* Gd3CuO6 (gadolinium copper oxide) (P-1, No. 2), temperature: 300: Boltzmann equation in r2SCAN+U (remark: without scattering by spins) κl,avg (300 K, phonon BTE, r2SCAN+U) 3.67 W/m·K, smallest principal value of the r2SCAN+U lattice thermal conductivity tensor at room temperature 2.99 W/m·K, lattice thermal conductivity anisotropy κ_max/κ_min at room temperature (r2SCAN+U) 1.34
* HfVO4 (P2/c), temperature: 300, grain: 20: Boltzmann equation in r2SCAN+U (remark: without scattering by spins) κl,avg (300 K, phonon BTE, r2SCAN+U) 8.28 W/m·K, κ_lat along the lowest-conductivity axis (T = 300 K, BTE, r²SCAN+U) 6.02 W/m·K, κL,max/κL,min at room temperature from the r²SCAN+U phonon BTE 1.61, average κ_lat (r2SCAN+U, 300 K, grain size 20 nm) 3.6 W/m·K